Simulation summary

Within HSE06 ΔSCF on r²SCAN geometries, a hydrogen interstitial defect in α-quartz SiO₂ (charge +1, atom: Si with 4 O at 1.58 to 1.76 Å, 2.3 Å from the defect) (remark: such values missed their lab check; the frozen core may make Si's shifts 10 to 20% too large) is found to have a Si 2p binding energy shift with respect to the pristine bulk of 1.75 eV.

Within HSE06 on r²SCAN geometries, a Zn atom (bonded to 4 O at 1.89 to 1.96 Å) in InGaZnO₄ (amorphous, low density, 4.75 g/cm³) (defect-free, melt-quenched sample 5) (remark: such values missed their lab check; a learned potential made the glass) is found to have a C_Q(⁶⁷Zn) of 10.3 MHz.